Relaxed structures from a DFT study of atomic O adsorbed on Al-terminated γ-TiAl(110) precovered with 13.9 N per nm²

They can include metastable forms and reference structures, such as a clean host or a free molecule. Learned potentials proposed many of the starting structures, and made any amorphous part.

A slab (Al48N19OTi36), relaxed in rev-vdW-DF2 with the first 48 atoms held:
104
Lattice="12.1905 0 0 -4.0635 11.2331 0 0 0 22.5" pbc="T T F"
Al 0 1.404 6
Al 4.064 1.404 6
Al 8.127 1.404 6
Al 0 4.212 6
Al 4.064 4.212 6
Al 8.127 4.212 6
Al 0 7.021 6
Al 4.064 7.021 6
Al 8.127 7.021 6
Al 0 9.829 6
Al 4.064 9.829 6
Al 8.127 9.829 6
Ti 2.032 0 7.404
Ti 6.095 0 7.404
Ti 10.159 0 7.404
Ti 2.032 2.808 7.404
Ti 6.095 2.808 7.404
Ti 10.159 2.808 7.404
Ti -2.032 5.617 7.404
Ti 2.032 5.617 7.404
Ti 6.095 5.617 7.404
Ti -2.032 8.425 7.404
Ti 2.032 8.425 7.404
Ti 6.095 8.425 7.404
Al 0 1.404 8.808
Al 4.064 1.404 8.808
Al 8.127 1.404 8.808
Al 0 4.212 8.808
Al 4.064 4.212 8.808
Al 8.127 4.212 8.808
Al 0 7.021 8.808
Al 4.064 7.021 8.808
Al 8.127 7.021 8.808
Al 0 9.829 8.808
Al 4.064 9.829 8.808
Al 8.127 9.829 8.808
Ti 2.032 0 10.212
Ti 6.095 0 10.212
Ti 10.159 0 10.212
Ti 2.032 2.808 10.212
Ti 6.095 2.808 10.212
Ti 10.159 2.808 10.212
Ti -2.032 5.617 10.212
Ti 2.032 5.617 10.212
Ti 6.095 5.617 10.212
Ti -2.032 8.425 10.212
Ti 2.032 8.425 10.212
Ti 6.095 8.425 10.212
Al 3.956 1.345 11.514
Al 8.179 4.146 11.476
Al 8.162 7.028 11.484
Al -0.069 7.072 11.51
Al 4.029 9.958 11.546
Al -0.001 1.389 11.6
Al 4.182 4.188 11.648
Al 4.151 6.925 11.569
Al 8.156 9.721 11.6
Al -0.033 9.837 11.57
Al 8.079 1.436 11.67
Al -0.137 4.182 11.695
N 1.905 4.264 11.762
N 1.916 7.075 11.768
Ti 2.249 2.824 13.047
Ti 10.086 5.714 13.046
Ti -2.054 11.068 12.97
Ti 5.793 2.351 13.114
Ti 10.006 2.814 13.171
Ti 6.811 5.54 13.242
Ti 2.387 8.528 13.18
Ti 5.574 8.451 13.204
Ti 2.346 5.714 13.302
N 8.584 4.427 13.394
N -0.862 4.204 13.501
N 3.901 7.231 13.527
N -3.503 9.858 13.52
N 7.872 1.789 13.633
Ti 7.027 11.047 13.736
Ti 7.094 0.087 14.173
N -1.699 7.195 14.22
Ti 8.714 7.982 14.225
Al 0.279 10.267 14.201
N 5.307 0.695 14.294
N 6.005 3.957 14.271
N 6.658 7.069 14.387
N 10.585 1.509 14.617
Al 4.131 4.067 14.648
N 1.193 8.773 14.643
N 5.978 9.744 14.61
Al 7.701 3.442 14.732
Al 0.071 7.326 14.694
Al 3.584 1.375 14.812
Al 0.512 4.181 14.775
N 1.154 5.887 14.778
N -1.275 10.888 14.986
Al 0.258 1.66 15.101
Al 4.64 6.625 15.212
Al -3.017 10.377 15.504
Al 9.02 1.397 15.619
Al 4.385 9.501 15.678
Al 6.665 8.337 15.861
N 3.846 11.205 15.87
N 8.456 8.701 15.973
O 8.493 2.951 16.162
N 4.941 7.955 16.452

A slab (Al48N19OTi36), relaxed in rev-vdW-DF2 with the first 48 atoms held:
104
Lattice="12.1905 0 0 -4.0635 11.2331 0 0 0 22.5" pbc="T T F"
Al 0 1.404 6
Al 4.064 1.404 6
Al 8.127 1.404 6
Al 0 4.212 6
Al 4.064 4.212 6
Al 8.127 4.212 6
Al 0 7.021 6
Al 4.064 7.021 6
Al 8.127 7.021 6
Al 0 9.829 6
Al 4.064 9.829 6
Al 8.127 9.829 6
Ti 2.032 0 7.404
Ti 6.095 0 7.404
Ti 10.159 0 7.404
Ti 2.032 2.808 7.404
Ti 6.095 2.808 7.404
Ti 10.159 2.808 7.404
Ti -2.032 5.617 7.404
Ti 2.032 5.617 7.404
Ti 6.095 5.617 7.404
Ti -2.032 8.425 7.404
Ti 2.032 8.425 7.404
Ti 6.095 8.425 7.404
Al 0 1.404 8.808
Al 4.064 1.404 8.808
Al 8.127 1.404 8.808
Al 0 4.212 8.808
Al 4.064 4.212 8.808
Al 8.127 4.212 8.808
Al 0 7.021 8.808
Al 4.064 7.021 8.808
Al 8.127 7.021 8.808
Al 0 9.829 8.808
Al 4.064 9.829 8.808
Al 8.127 9.829 8.808
Ti 2.032 0 10.212
Ti 6.095 0 10.212
Ti 10.159 0 10.212
Ti 2.032 2.808 10.212
Ti 6.095 2.808 10.212
Ti 10.159 2.808 10.212
Ti -2.032 5.617 10.212
Ti 2.032 5.617 10.212
Ti 6.095 5.617 10.212
Ti -2.032 8.425 10.212
Ti 2.032 8.425 10.212
Ti 6.095 8.425 10.212
Al 4.103 6.909 11.369
Al 4.029 1.323 11.454
Al 4.109 4.091 11.473
Al 0.008 1.324 11.587
Al -0.052 4.141 11.635
Al 8.089 4.273 11.634
Al -0.027 9.84 11.555
Al 8.152 9.846 11.599
Al 4.101 9.964 11.592
Al 8.114 1.439 11.664
Al -0.05 7.084 11.665
Al 8.106 7.112 11.721
N 2.025 4.174 11.806
N 1.941 7.044 11.812
Ti -1.995 5.633 12.947
Ti 2.172 0.018 13.015
Ti 5.668 8.219 13.001
Ti 10.034 2.841 13.144
Ti 5.856 2.222 13.174
Ti 2.422 2.736 13.221
Ti 5.749 5.397 13.179
Ti 2.684 8.38 13.193
Ti -2.087 8.457 13.23
N -3.854 11.219 13.178
Ti 2.591 5.576 13.269
N 4.113 6.902 13.343
Ti 6.368 11.052 13.325
N -0.739 4.173 13.431
N 8.772 4.387 13.46
N -0.735 7.102 13.504
N 7.912 1.747 13.645
Ti 3.184 11.17 14.097
Al 0.442 10.231 14.173
N 5.988 3.786 14.319
N 5.503 0.612 14.382
N 6.47 6.71 14.406
N 6.487 9.443 14.393
N 10.554 1.444 14.535
Al 7.745 8.016 14.58
N 1.512 8.819 14.643
N 1.281 2.473 14.717
Al 7.743 3.556 14.724
Al 0.553 4.131 14.702
Al 0.63 7.23 14.685
Al 0.125 1.055 14.937
N 1.474 5.662 14.894
N -2.81 8.611 15.024
N -1.067 11.004 14.978
Al 3.915 1.396 15.094
Al 4.249 3.986 15.076
Al 4.736 6.734 15.328
Al 8.997 1.412 15.527
Al 4.91 9.314 15.453
Al -2.618 10.288 15.713
N 4.237 10.98 15.658
O 8.439 2.914 16.164

A slab (Al48N19OTi36), relaxed in rev-vdW-DF2 with the first 48 atoms held:
104
Lattice="12.1905 0 0 -4.0635 11.2331 0 0 0 22.5" pbc="T T F"
Al 0 1.404 6
Al 4.064 1.404 6
Al 8.127 1.404 6
Al 0 4.212 6
Al 4.064 4.212 6
Al 8.127 4.212 6
Al 0 7.021 6
Al 4.064 7.021 6
Al 8.127 7.021 6
Al 0 9.829 6
Al 4.064 9.829 6
Al 8.127 9.829 6
Ti 2.032 0 7.404
Ti 6.095 0 7.404
Ti 10.159 0 7.404
Ti 2.032 2.808 7.404
Ti 6.095 2.808 7.404
Ti 10.159 2.808 7.404
Ti -2.032 5.617 7.404
Ti 2.032 5.617 7.404
Ti 6.095 5.617 7.404
Ti -2.032 8.425 7.404
Ti 2.032 8.425 7.404
Ti 6.095 8.425 7.404
Al 0 1.404 8.808
Al 4.064 1.404 8.808
Al 8.127 1.404 8.808
Al 0 4.212 8.808
Al 4.064 4.212 8.808
Al 8.127 4.212 8.808
Al 0 7.021 8.808
Al 4.064 7.021 8.808
Al 8.127 7.021 8.808
Al 0 9.829 8.808
Al 4.064 9.829 8.808
Al 8.127 9.829 8.808
Ti 2.032 0 10.212
Ti 6.095 0 10.212
Ti 10.159 0 10.212
Ti 2.032 2.808 10.212
Ti 6.095 2.808 10.212
Ti 10.159 2.808 10.212
Ti -2.032 5.617 10.212
Ti 2.032 5.617 10.212
Ti 6.095 5.617 10.212
Ti -2.032 8.425 10.212
Ti 2.032 8.425 10.212
Ti 6.095 8.425 10.212
Al 4.151 6.952 11.414
Al -0.052 1.312 11.472
Al 3.973 1.325 11.546
Al 8.195 1.464 11.584
Al 4.035 4 11.566
Al -0.058 4.141 11.551
Al 8.152 7.041 11.614
Al 8.204 9.741 11.55
Al -0.048 9.816 11.585
Al 4.177 9.889 11.596
Al 8.116 4.284 11.712
Al -0.079 7.091 11.679
N 1.995 4.193 11.772
N 1.929 7.042 11.804
Ti 1.736 2.526 12.932
Ti -1.889 5.479 12.968
Ti 6.003 2.206 13.097
Ti 10.276 2.506 13.075
Ti 5.65 5.274 13.199
Ti 2.531 5.604 13.2
Ti 5.775 8.12 13.239
Ti 2.649 8.41 13.223
Ti -1.888 11.085 13.161
N -0.582 3.967 13.434
N 4.069 6.899 13.373
Ti -2.303 8.314 13.407
Ti 6.685 10.921 13.369
N -0.782 7.045 13.496
N -3.627 10.239 13.451
N 8.093 1.853 13.567
N 8.685 4.78 13.808
N 5.661 0.525 13.861
Ti 3.388 11.206 13.914
Al 0.486 10.346 14.315
N 6.028 3.694 14.371
Al 8.149 6.54 14.403
N 6.332 6.601 14.457
N 10.683 1.224 14.644
N 1.424 8.793 14.644
N 6.346 9.444 14.631
Al 7.82 3.449 14.746
Al 0.596 7.175 14.677
Al 0.57 4.045 14.867
N 1.474 5.606 14.885
N -1.068 11.13 14.902
N 1.29 2.345 15.038
N 9.073 7.966 15.094
Al 3.077 1.71 15.21
Al 4.359 3.898 15.191
Al 8.14 9.543 15.256
Al 4.605 6.66 15.361
Al 0.15 0.906 15.469
Al 4.701 9.295 15.522
Al 9.096 1.291 15.609
N 4.066 10.991 15.675
O 8.558 2.824 16.177

A slab (Al48N19Ti36), relaxed in rev-vdW-DF2 with the first 48 atoms held:
103
Lattice="12.1905 0 0 -4.0635 11.2331 0 0 0 22.5" pbc="T T F"
Al 0 1.404 6
Al 4.064 1.404 6
Al 8.127 1.404 6
Al 0 4.212 6
Al 4.064 4.212 6
Al 8.127 4.212 6
Al 0 7.021 6
Al 4.064 7.021 6
Al 8.127 7.021 6
Al 0 9.829 6
Al 4.064 9.829 6
Al 8.127 9.829 6
Ti 2.032 0 7.404
Ti 6.095 0 7.404
Ti 10.159 0 7.404
Ti 2.032 2.808 7.404
Ti 6.095 2.808 7.404
Ti 10.159 2.808 7.404
Ti -2.032 5.617 7.404
Ti 2.032 5.617 7.404
Ti 6.095 5.617 7.404
Ti -2.032 8.425 7.404
Ti 2.032 8.425 7.404
Ti 6.095 8.425 7.404
Al 0 1.404 8.808
Al 4.064 1.404 8.808
Al 8.127 1.404 8.808
Al 0 4.212 8.808
Al 4.064 4.212 8.808
Al 8.127 4.212 8.808
Al 0 7.021 8.808
Al 4.064 7.021 8.808
Al 8.127 7.021 8.808
Al 0 9.829 8.808
Al 4.064 9.829 8.808
Al 8.127 9.829 8.808
Ti 2.032 0 10.212
Ti 6.095 0 10.212
Ti 10.159 0 10.212
Ti 2.032 2.808 10.212
Ti 6.095 2.808 10.212
Ti 10.159 2.808 10.212
Ti -2.032 5.617 10.212
Ti 2.032 5.617 10.212
Ti 6.095 5.617 10.212
Ti -2.032 8.425 10.212
Ti 2.032 8.425 10.212
Ti 6.095 8.425 10.212
Al 4.107 6.906 11.372
Al 4.031 1.323 11.457
Al 4.113 4.092 11.477
Al 0.01 1.323 11.586
Al 8.119 1.434 11.641
Al -0.049 4.145 11.629
Al 8.086 4.271 11.641
Al -0.029 9.84 11.557
Al 8.15 9.845 11.601
Al 4.102 9.959 11.585
Al -0.055 7.084 11.667
Al 8.103 7.11 11.726
N 2.032 4.174 11.805
N 1.936 7.041 11.812
Ti 2.167 0.019 13.016
Ti -1.998 5.631 12.953
Ti 5.662 8.224 13.009
Ti 10.049 2.842 13.121
Ti 5.877 2.218 13.173
Ti 2.418 2.736 13.222
Ti 5.753 5.394 13.191
Ti 2.679 8.381 13.185
Ti -2.094 8.457 13.236
N -3.86 11.22 13.181
Ti 2.592 5.576 13.269
N 4.109 6.906 13.348
Ti 6.36 11.053 13.318
N -0.73 4.177 13.424
N 8.783 4.364 13.472
N -0.74 7.101 13.507
N 7.878 1.726 13.619
Ti 3.175 11.158 14.089
Al 0.433 10.231 14.176
N 6.006 3.77 14.331
N 5.495 0.61 14.381
N 6.468 6.716 14.41
N 6.478 9.453 14.406
N 10.536 1.455 14.52
Al 7.734 8.028 14.591
N 1.51 8.821 14.64
N 1.274 2.471 14.717
Al 0.559 4.134 14.698
Al 0.629 7.232 14.683
Al 7.772 3.509 14.76
Al 0.108 1.06 14.932
N 1.476 5.667 14.897
N -2.815 8.613 15.032
N -1.074 11.006 14.981
Al 3.912 1.397 15.09
Al 4.257 3.98 15.077
Al 4.733 6.743 15.331
Al 8.964 1.46 15.527
Al 4.897 9.335 15.461
Al -2.628 10.295 15.713
N 4.207 11.001 15.664
